DFT results

EAM (force field) gives the (11-20) surface of CoFe (R-3m, No. 166) (6.4 Å film) an E_surf of 2.02 J m⁻².
MACE-MPA-0 (machine-learned potential) gives Zr2CN (C2/m) a V/N of 12.7 Å³/atom.
PBE predicts that the (110) surface of TiGeSi (F222, No. 22) (4.2 Å film) (remark: doubtful) has a near-Fermi-level density of states (DOS, window half-width ≈ 0.2 eV) of 0.425 states/eV per atom.
PBE predicts that the (11-20) surface of CrNiTe2 (P-3m1, No. 164) (4.0 Å film) (remark: doubtful) has a WF of 4.61 eV.
MACE-MPA-0 (machine-learned potential) predicts that Al2Ni (C2/c, No. 15) has a V/N of 13.3 Å³/atom.
PBE predicts that Sb replacing Se in ordered Cd0.5Hg0.5Se0.5Te0.5 (R3m, No. 160) (1 in 7) (remark: doubtful: it includes the strain energy of another functional's geometry) has a substitution energy of 1.24 eV.
PBEsol predicts that a neutral N vacancy (site 1 of 8) in GeSi2N4 (Pm) (28-atom cell) has an average nearest-neighbor outward relaxation at the defect site of -0.109 angstrom and a largest displacement of a host atom of 0.433 angstrom.
PBE+D3(BJ) gives a sheet of beta-InSe (P63/mmc) (3 layers) an energy of cleavage of 0.30 J m⁻².
AM05 gives the (11-20) surface of WC-type NbN (P-6m2, No. 187) (13.3 Å film) (remark: doubtful: it includes the strain energy of another functional's geometry) an E_surf of 3.06 J m⁻².
TPSS gives ordered Zr0.5Ti0.5N (P-6m2, No. 187) a near-Fermi-level density of states (DOS, window half-width ≈ 0.4 eV) of 0.310 states/eV per atom.
mBJ predicts that ordered Ge0.125Si0.875 (P21/m, No. 11) has a calculated width of the largest electronic gap close to E_F of 1.104 eV and a calculated HOMO-LUMO energy gap ΔE_HL of 1.104 eV.
RPBE gives the (110) surface of RhCo4 (I4/m) (4.0 Å film) (remark: doubtful: it includes the strain energy of another functional's geometry) an E_surf of 2.56 J m⁻².